Ta adatom on freestanding h-BN monolayer with one missing hexagonal ring (six atoms), adsorption configuration, supercell of 66 atoms excluding the adatom by r²SCAN+rVV10 → E_HOMO − E_vac (atom side) -4.67 eV, E_LUMO vs. vacuum level on the side with the atom -3.25 eV
single Re atom on suspended 1H-MoS₂ monolayer with a 21.8° 5-7 tilt grain boundary having S-S bonds, adsorption configuration, supercell of 120 atoms excluding the adatom by HSE06+rVV10 on r²SCAN+rVV10 geometries (remark: the cell has a second, opposite boundary) → E_HOMO − E_vac (atom side) -5.73 eV, E_LUMO vs. vacuum level on the side with the atom -5.05 eV
one Au atom on free-standing monolayer h-BN with a four-atom hole (one N and its three neighbours) whose 6 rim atoms each carry one H, where it lands, in a periodic sheet of 74 atoms by HSE06+rVV10 on r²SCAN+rVV10 geometries → E_HOMO − E_vac (atom side) -5.64 eV, E_LUMO vs. vacuum level on the side with the atom -3.82 eV
one Ag atom on free-standing monolayer 1H-MoS2 with two S vacancies, one in each face and as close as they can be, at 2% biaxial tension, where it lands, in a periodic sheet of 79 atoms by HSE06+rVV10 on r²SCAN+rVV10 geometries → E_HOMO − E_vac (atom side) -5.69 eV, E_LUMO vs. vacuum level on the side with the atom -4.56 eV
one Ir atom on free-standing monolayer 1T-HfS2 with one S vacancy in the upper face, where it lands from above, in a periodic sheet of 47 atoms by HSE06+rVV10 on r²SCAN+rVV10 geometries → E_HOMO − E_vac (atom side) -6.95 eV, E_LUMO vs. vacuum level on the side with the atom -5.73 eV
Sb adatom on free-standing 1L 1H-MoS₂ with one top-face S atom exchanged for O, at its adsorption site for approach from above, sheet supercell of 81 atoms by r²SCAN+rVV10 → E_HOMO − E_vac (atom side) -5.44 eV, E_LUMO vs. vacuum level on the side with the atom -4.43 eV
one Na atom on defect-free freestanding single-layer InSe, adsorption configuration, supercell of 64 atoms excluding the adatom by r²SCAN+rVV10 (remark: the spin state depends on the k-mesh) → E_HOMO − E_vac (atom side) -3.63 eV, E_LUMO vs. vacuum level on the side with the atom -3.57 eV
one Ag atom on a free-standing 1H-MoSe₂ monolayer with a top-bottom Se vacancy pair at the closest possible separation, adsorption configuration, supercell of 79 atoms excluding the adatom by r²SCAN+rVV10 → E_HOMO − E_vac (atom side) -4.76 eV, E_LUMO vs. vacuum level on the side with the atom -4.16 eV
one Rh atom on free-standing pristine monolayer 1H-MoS2, at 2% biaxial tension, where it lands, in a periodic sheet of 81 atoms by r²SCAN+rVV10 → E_HOMO − E_vac (atom side) -5.48 eV, E_LUMO vs. vacuum level on the side with the atom -5.12 eV
isolated Ni atom on defective free-standing ML 1H-MoTe₂ (one V_Te, upper Te sublayer), at its adsorption site for approach from above, sheet supercell of 62 atoms by HSE06+rVV10 on r²SCAN+rVV10 geometries → E_HOMO − E_vac (atom side) -5.28 eV, E_LUMO vs. vacuum level on the side with the atom -4.00 eV
one Rh atom on defect-free freestanding single-layer GaSe, adsorption configuration, supercell of 64 atoms excluding the adatom by HSE06+rVV10 on r²SCAN+rVV10 geometries → E_HOMO − E_vac (atom side) -5.97 eV, E_LUMO vs. vacuum level on the side with the atom -3.98 eV
one Pt atom on free-standing monolayer 1H-MoSe2 with a vacancy of one Mo and all its six Se neighbours, where it lands, in a periodic sheet of 74 atoms by r²SCAN+rVV10 → E_HOMO − E_vac (atom side) -5.40 eV, E_LUMO vs. vacuum level on the side with the atom -5.02 eV
single Na atom on freestanding 1T-PtSe₂ monolayer with one Se vacancy in the top Se layer, at its adsorption site for approach from above, sheet supercell of 47 atoms by HSE06+rVV10 on r²SCAN+rVV10 geometries → E_HOMO − E_vac (atom side) -5.00 eV, E_LUMO vs. vacuum level on the side with the atom -4.22 eV
Re/h-BN free-standing monolayer with a pentagon-heptagon grain boundary, tilt angle 21.8°, homoelemental B-B bonds (one Re atom), at its adsorption site for approach from above, sheet supercell of 96 atoms by r²SCAN+rVV10 (remark: the cell has a second, opposite boundary) → E_HOMO − E_vac (atom side) -4.48 eV, E_LUMO vs. vacuum level on the side with the atom -2.76 eV
single Cu atom on freestanding 1T-ZrS₂ monolayer with one S vacancy in the top S layer, at its adsorption site for approach from above, sheet supercell of 47 atoms by r²SCAN+rVV10 (remark: the spin state depends on the k-mesh) → E_HOMO − E_vac (atom side) -5.20 eV, E_LUMO vs. vacuum level on the side with the atom -5.09 eV
single Cr atom on S-deficient freestanding monolayer GaS, one S atom removed from the top surface, at its adsorption site for approach from above, sheet supercell of 63 atoms by HSE06+rVV10 on r²SCAN+rVV10 geometries → E_HOMO − E_vac (atom side) -5.34 eV, E_LUMO vs. vacuum level on the side with the atom -3.78 eV